First-principles data

According to r2SCANh, KAgO2 (C2/c) has a theoretical smallest direct gap of 2.725 eV.
At the HSE06 hybrid DFT level, RbPdH3 (P63/mmc) shows a formation energy of -0.2 eV/atom.
According to HSE06 hybrid DFT, Ca$_2$RuIrGaSi (Pmm2, orthorhombic) (+4.5% shear strain between [010] and [100]) has a theoretical band gap of 0.0 eV.
At the r2SCAN meta-GGA level, MgOsO$_4$ (magnesium osmium oxide) (P2/c, monoclinic) shows a mean distance from Os to its 6 nearest neighbours of 1.914 Å.